First-principles data

compound & space group & theory & inverse volume compressibility [GPa] \\
\hline
tetragonal Zr$_2$Ni$_3$RhSi$_4$ & No. 115 & r2SCAN meta-GGA & 190 \\
monoclinic ordered CuAlTe$_{1.5}$Se$_{0.5}$ & No. 5 & r²SCAN+rVV10 & 62.1 \\
Tl2TiO3 & Pnma & r2SCAN meta-GGA & 25.3 \\
rhombohedral Tl$_2$Zr(BO$_3$)$_2$ & No. 166 & r²SCAN+rVV10 & 47.1 \\
monoclinic Ba$_2$Ho(BO$_3$)$_2$Cl & No. 11 & r2SCAN meta-GGA & 72.2 \\
monoclinic BaSr$_4$Pt & No. 15 & r2SCAN meta-GGA & 12.4 \\
A15 Nb3Ge & Pm-3n & r2SCAN meta-GGA & 181 \\
rhombohedral Y$_6$Te$_3$Se$_2$ & No. 166 & r²SCAN+rVV10 & 67.5 \\
olivine-type Mg$_2$SnSe$_4$ & - & r²SCAN+rVV10 & 47.5 \\
hexagonal V$_4$InC$_2$As & No. 187 & r2SCAN meta-GGA & 159 \\
hexagonal Sc$_2$RuAl$_3$ & No. 194 & r2SCAN meta-GGA & 118 \\
orthorhombic SrLa$_5$Zn$_6$ & No. 65 & r2SCAN meta-GGA & 45.4 \\